2H-TaSe₂, Au_Ta center, site fraction 1/8 by optB88-vdW (remark: doubtful: it includes the strain energy of another functional's geometry) => ΔE_sub 2.9 eV
SnGeSe2, Bi substituting for Se (next to 2 Ge and 1 Sn) in a sheet, 1 in 16 by DFT (PBEsol) (remark: doubtful) => ΔE_sub 1.4 eV
ScInTe₂ (R3m), As_Te center (site 1 of 2), site fraction 1/14 by hybrid DFT (HSE06) => ΔE_sub 1.0 eV
RuIrCu₂Al₈ (C222), Pb_Al center (next to 11 Al, 2 Cu, 1 Ir and 1 Ru), site fraction 1/24 by PET-OMat-S (machine-learned potential) => ΔE_sub 1.2 eV